crystal & method & unrelaxed work of separation [J/m²] & spacing [Å] & work function of the contact [eV] & change of vacuum level on adding the sheet [eV] \\
\hline
single-layer MoS2 in contact with VSe2 & r2SCAN+rVV10 & 0.298 & 3.396 & 5.225 & -0.018 \\